First-principles data

With PBE+D3(BJ), we obtain for MgZn3O4 (space group Amm2) (-3.6% biaxial strain in the (010) plane) a directional harmonic mean hole mass ⟨1/m<sub>h</sub>*⟩⁻¹ of 0.675 m_0, an E<sub>strained</sub> − E<sub>unstrained</sub> of 21.26 meV atom⁻¹ and a mean biaxial stress (tension positive) of -7.675 GPa.

Calculations on Ba2TiSnO6 (space group Pmm2) with PBEsol (remark: doubtful) yield a directional harmonic mean hole mass ⟨1/m<sub>h</sub>*⟩⁻¹ of 1.066 m_0.

Calculations on Cd4Be3SeTe6 (space group R3m) with PBE yield a directional harmonic mean hole mass ⟨1/m<sub>h</sub>*⟩⁻¹ of 0.291 m_0.

Calculations on KAu<sub>3</sub>S<sub>2</sub> (space group C2/m) (fixed RbAu<sub>3</sub>S<sub>2</sub> cell) with PBE yield a directional harmonic mean hole mass ⟨1/m<sub>h</sub>*⟩⁻¹ of 1.503 m_0.

Calculations on KScZn<sub>2</sub>F<sub>8</sub> (space group Cm) with PBE yield a directional harmonic mean hole mass ⟨1/m<sub>h</sub>*⟩⁻¹ of 5.942 m_0.

With LDA, we obtain for H<sub>4</sub>NF (space group P6<sub>3</sub>mc) (ε<sub>biax</sub> = +0.5% in the (0001) plane) (remark: doubtful) a directional harmonic mean hole mass ⟨1/m<sub>h</sub>*⟩⁻¹ of 5.357 m_0.

Calculations on Sr<sub>2</sub>HfTiO<sub>6</sub> (space group P4/mmm) (-0.5% uniaxial strain parallel to [100]) with GLLB-SC (remark: doubtful) yield a directional harmonic mean hole mass ⟨1/m<sub>h</sub>*⟩⁻¹ of 1.507 m_0.

With PBEsol, we obtain for yavapaiite-type BaSnP<sub>2</sub>O<sub>8</sub> (+2.4% uniaxial strain parallel to [001]) (remark: doubtful) a directional harmonic mean hole mass ⟨1/m<sub>h</sub>*⟩⁻¹ of 2.225 m_0.

Calculations on an atomically thin sheet of gallium telluride (in-plane uniaxial ε = +3%, ⊥ shortest lattice translation) with WC yield a directional harmonic mean hole mass ⟨1/m<sub>h</sub>*⟩⁻¹ of 1.478 m_0.

With PBE, we obtain for tantalum pentoxide (space group Pmmn) a directional harmonic mean hole mass ⟨1/m<sub>h</sub>*⟩⁻¹ of 2.119 m_0.

Calculations on WMo<sub>3</sub>S<sub>8</sub> (space group Pmm2) ((010) biaxial strain, ε<sub>∥</sub> = +2%, ε<sub>⊥</sub> = 0) with GFN1-xTB (tight binding) (remark: doubtful: it relaxed to a cell whose proportions differ from the given one's by over 8%) yield a directional harmonic mean hole mass ⟨1/m<sub>h</sub>*⟩⁻¹ of 0.905 m_0, an E<sub>strained</sub> − E<sub>unstrained</sub> of 8.631 meV atom⁻¹ and a mean biaxial stress (tension positive) of 3.788 GPa.

With PBE, we obtain for β-TaNO (space group P2<sub>1</sub>/c) a directional harmonic mean hole mass ⟨1/m<sub>h</sub>*⟩⁻¹ of 1.221 m_0.

With LDA, we obtain for PbCdSSe (space group P3m1) a directional harmonic mean hole mass ⟨1/m<sub>h</sub>*⟩⁻¹ of 0.619 m_0.

In experiments on PbS (Fm-3m), the hole mass is 0.1 m_e. Calculations on galena (PbS) (space group Fm-3m) with PBEsol yield a directional harmonic mean hole mass ⟨1/m<sub>h</sub>*⟩⁻¹ of 0.135 m_0.

With WC, we obtain for Al5P4As (space group Imm2) (-3% uniaxial strain along [100], other dimensions held) a directional harmonic mean hole mass ⟨1/m<sub>h</sub>*⟩⁻¹ of 0.419 m_0, an E<sub>strained</sub> − E<sub>unstrained</sub> of 9.277 meV atom⁻¹ and an applied uniaxial stress (σ > 0 for tension) of -4.789 GPa.

Calculations on AsNbO<sub>4</sub> (space group Cmmm) with PBEsol yield a directional harmonic mean hole mass ⟨1/m<sub>h</sub>*⟩⁻¹ of 1.565 m_0, an isotropic shear modulus μ (Hill approximation) of 79.82 GPa, a modulus of elasticity (Hill average) of 206.2 GPa, a Voigt-Reuss-Hill Poisson ratio ν<sub>VRH</sub> of 0.292 and a v<sub>L</sub> (polycrystal) of 7.085 km s⁻¹.